DFT results

Experimentally, MgCO3 (R-3c) has a bulk modulus of 103 GPa (magnesite). r²SCAN, Reuss's bound at 300 K predicts that magnesite (MgCO3) (R-3c) has a B_0 of 106 GPa.